DFT results

According to ωB97M-V/C-PCM//B3LYP-D4, the wet-etch step in which HF2⁻(aq) breaks the Si-Si bond of SiH(GeH3)(SiH3)-SiH3 (cluster model of SiGe) (3 further explicit waters, etchant at 1 mol/L, an alternative to the lowest path found, direct path with no adduct) (remark: this method missed its lab check) has a largest free energy barrier at 25 °C measured from the reactants or any preceding minimum of 137.5 kJ/mol.

At the DLPNO-CCSD(T)/CBS//B3LYP-D4 plus ωB97M-V/SMD solvation level, the aqueous cleavage of the Si-O bond of SiH2(SiH3)-OH (a cluster model of silicon) by HF2⁻ (3 further explicit waters, etchant at 1 mol/L, associative path) (remark: this method missed its lab check) shows a largest free energy barrier at 25 °C measured from the reactants or any preceding minimum of 62.0 kJ/mol and a log10 of the reaction rate per bond in 1/s from the Eyring equation at 25 °C with 1 M etchant of 1.9.

At the r2SCAN-D4/SMD//B3LYP-D4 level, the Si(NH2)2(OH)-NHSiH3 + H3O⁺ acid hydrolysis reaction in water (Si–N cleavage, silicon nitride cluster model) (3 further explicit waters, etchant at 1 mol/L, associative path) (remark: this method missed its lab check; probably overstates the barrier, as another protonated group would leave first; ωB97M-V's Si-N barriers are far below those from measured etch rates) shows a largest free energy barrier at 25 °C measured from the reactants or any preceding minimum of 49.7 kJ/mol and a log10 of the reaction rate per bond in 1/s from the Eyring equation at 25 °C with 1 M etchant of 4.1.

According to ωB97M-V/C-PCM//B3LYP-D4, the aqueous oxidation of the Si-H bond of Si(NH2)3-H (a cluster model of hydrogen-rich nitride or polysilazane) by HO2⁻ (3 further explicit waters, etchant at 1 mol/L, multistep oxidation) (remark: this method missed its lab check; probably too high, as this functional overestimates saddles with a long O-O bond) has a largest free energy barrier at 25 °C measured from the reactants or any preceding minimum of 67.7 kJ/mol and a log10 of the reaction rate per bond in 1/s from the Eyring equation at 25 °C with 1 M etchant of 0.9.

According to PBE0-D3(BJ)/SMD//B3LYP-D4, the aqueous-phase water attack that cleaves the Si-O bond of a low-k carbon-doped oxide model (the Si(CH3)(OH)2-OSi(OH)3 cluster) (3 further explicit waters, in pure water, associative path) (remark: this method missed its lab check) has a largest free energy barrier at 25 °C measured from the reactants or any preceding minimum of 99.4 kJ/mol and a decadic logarithm of the Eyring–Polanyi rate per bond in s⁻¹ at 25 °C in neat water of -4.6.

According to ωB97M-V/C-PCM//B3LYP-D4, the aqueous cleavage of the Si-O bond of Si(OSiH3)F2-OSiH3 (a cluster model of SiO2) by water (helped by H2SO4) (3 further explicit waters, etchant at 1 mol/L, its parts already together, associative path) (remark: this method missed its lab check) has a largest free energy barrier at 25 °C measured from the reactants or any preceding minimum of 60.8 kJ/mol and a log₁₀(k_TST/s⁻¹) per bond (25 °C, [preassociated etchant] = 1 M) of 2.1.

At the PBE0-D3(BJ)/SMD//B3LYP-D4 level, the aqueous Si(OSiH3)2F-OSiH3 + H2PO4⁻ reaction (Si–O cleavage, SiO2 cluster model) (3 further explicit waters, etchant at 1 mol/L, associative path) (remark: this method missed its lab check) shows a largest free energy barrier at 25 °C measured from the reactants or any preceding minimum of 40.9 kJ/mol and a log10 of the reaction rate per bond in 1/s from the Eyring equation at 25 °C with 1 M etchant of 5.6.

According to LC-ωPBE-D3(BJ)/SMD//B3LYP-D4, the aqueous reaction of H3PO4 with Si(NH2)(OH)2–N(SiH3)2 (a molecular model of silicon nitride) to cleave the Si–N linkage (3 further explicit waters, etchant at 1 mol/L, associative path) (remark: this method missed its lab check; probably overstates the barrier, as another protonated group would leave first; ωB97M-V's Si-N barriers are far below those from measured etch rates) has a largest free energy barrier at 25 °C measured from the reactants or any preceding minimum of 43.8 kJ/mol and a log10 of the reaction rate per bond in 1/s from the Eyring equation at 25 °C with 1 M etchant of 5.1.

According to PBE0-D3(BJ)/SMD//B3LYP-D4, the reaction of HF with Sc(OH)2(H2O)–OSc(OH)2(H2O) (model compound for Sc2O3) that cleaves the Sc–O linkage in aqueous solution (3 further explicit waters, etchant at 1 mol/L, an alternative to the lowest path found, a path on which the metal first binds the new group) (remark: this method missed its lab check; the metal has fewer neighbors than in many solids, so may react far more easily than its film; the metal may hold too few waters; ωB97M-V's barriers on metals are below measured ones; forms with a further bridge, which can be much lower, were left out) has a largest free energy barrier at 25 °C measured from the reactants or any preceding minimum of 46.7 kJ/mol.

At the r2SCAN-D4/SMD//B3LYP-D4 level, the aqueous cleavage of the Si-N bond of Si(NHSiH3)3-NH2 (a cluster model of silicon nitride) by HO2⁻ (keeping its O-O bond) (3 further explicit waters, etchant at 1 mol/L, an alternative to the lowest path found, associative path) (remark: this method missed its lab check; ωB97M-V's Si-N barriers are far below those from measured etch rates) shows a largest free energy barrier at 25 °C measured from the reactants or any preceding minimum of 36.7 kJ/mol.

At the PBE0-D3(BJ)/SMD//B3LYP-D4 level, the reaction of NH3 with Ti(OH)3–OTi(OH)3 (model compound for TiO2) that cleaves the Ti–O linkage in aqueous solution (3 further explicit waters, etchant at 1 mol/L, an alternative to the lowest path found, a path on which the metal first binds the new group) (remark: this method missed its lab check; the metal has fewer neighbors than in many solids, so may react far more easily than its film; the metal may hold too few waters; ωB97M-V's barriers on metals are below measured ones; forms with a further bridge, which can be much lower, were left out) shows a largest free energy barrier at 25 °C measured from the reactants or any preceding minimum of 69.1 kJ/mol.

At the PBE0-D3(BJ)/SMD//B3LYP-D4 level, TaO(OH)2–OTaO(OH)2 + H3O⁺(aq) (Ta–O acid hydrolysis, Ta2O5 cluster model) (no further explicit waters, etchant at 1 mol/L, hydrolysis) (remark: this method missed its lab check; the metal has fewer neighbors than in many solids, so may react far more easily than its film; the metal may hold too few waters; with so few waters the separated reactants lie too high, so the etchant seems too reactive; ωB97M-V's barriers on metals are below measured ones; forms with a further bridge, which can be much lower, were left out) shows a largest free energy barrier at 25 °C measured from the reactants or any preceding minimum of 55.8 kJ/mol and a log10 of the reaction rate per bond in 1/s from the Eyring equation at 25 °C with 1 M etchant of 3.0.

According to PBE0-D3(BJ)/SMD//B3LYP-D4, the H3O⁺-assisted cleavage of the Si–N bond of Si(NHSiH3)2(OH)-NHSiH3 (a Si3N4 model cluster) by HF in water (3 further explicit waters, etchant at 1 mol/L, its parts already together, an alternative to the lowest path found, associative path) (remark: this method missed its lab check; ωB97M-V's Si-N barriers are far below those from measured etch rates) has a largest free energy barrier at 25 °C measured from the reactants or any preceding minimum of 40.3 kJ/mol.

At the LC-ωPBE-D3(BJ)/SMD//B3LYP-D4 level, the aqueous oxidation of the Si-Si bond of Si(AsH2)(SiH3)(OH)-SiH3 (a cluster model of silicon with arsenic) by H2O2 (3 further explicit waters, etchant at 1 mol/L, multistep oxidation) (remark: this method missed its lab check) shows a largest free energy barrier at 25 °C measured from the reactants or any preceding minimum of 126.4 kJ/mol and a log10 of the reaction rate per bond in 1/s from the Eyring equation at 25 °C with 1 M etchant of -9.4.

According to LC-ωPBE-D3(BJ)/SMD//B3LYP-D4, aqueous-phase hydrolytic cleavage of the Si–F bond of SiH3-F with H3O⁺ as the acid (3 further explicit waters, etchant at 1 mol/L, associative path) (remark: this method missed its lab check; probably too high, as the hydronium must stay beside the bond) has a largest free energy barrier at 25 °C measured from the reactants or any preceding minimum of 69.6 kJ/mol and a log10 of the reaction rate per bond in 1/s from the Eyring equation at 25 °C with 1 M etchant of 0.6.

At the LC-ωPBE-D3(BJ)/SMD//B3LYP-D4 level, the Si(NH2)3-NHSiF3 + H3O⁺ acid hydrolysis reaction in water (Si–N cleavage, silicon nitride cluster model) (3 further explicit waters, etchant at 1 mol/L, associative path) (remark: this method missed its lab check; probably overstates the barrier, as another protonated group would leave first; ωB97M-V's Si-N barriers are far below those from measured etch rates) shows a largest free energy barrier at 25 °C measured from the reactants or any preceding minimum of 115.7 kJ/mol and a log10 of the reaction rate per bond in 1/s from the Eyring equation at 25 °C with 1 M etchant of -7.5.